Computed values

Compound & Symmetry & System & Theory & Remark & Number density of defects degrading the 300 K lattice thermal conductivity by 10% [per cm³] & Number density of defects degrading the 300 K lattice thermal conductivity by 50% [per cm³] \\
\hline
4H-SiC & P63mc & interstitial Mo, 4H polytype, neutral, averaged over directions & PBEsol (partly with r2SCAN force constants) + T-matrix and Boltzmann transport & the same calculation in r2SCAN missed its lab check; from a small supercell, whose images affect the defect strongly; the force constants are rough & 2.4e+18 & 3.5e+19 \\